First-principles data

Within r²SCAN+SOC, Pt2Pd8Bi [P-1, No. 2] is found to have an electronic DOS in a window of about ±0.4 eV centered on the Fermi energy of 1.116 states/eV per atom.

Within GGA-PBEsol, Hf2IrAl3 [R-3m, No. 166] is found to have an electronic DOS in a window of about ±0.4 eV centered on the Fermi energy of 0.663 states/eV per atom.

Within WC, Zr5Ru [C2/m] is found to have an electronic DOS in a window of about ±0.4 eV centered on the Fermi energy of 1.186 states/eV per atom.

Mn at the Pd position (site 2 of 4) in Pd9Ni2Te [P4/mmm, No. 123] (substitution level 1/18) was studied in r²SCAN+rVV10 (remark: doubtful: the cells may be in different spin or electronic states, so their differences needn't come from the stated change), where its electronic DOS in a window of about ±0.4 eV centered on the Fermi energy equals 0.840 states/eV per atom, its spin polarisation near the Fermi level equals -31.86 %, its net μ_spin per cell equals 11.97 Bohr magnetons and its maximum local spin moment equals 4.199 Bohr magnetons.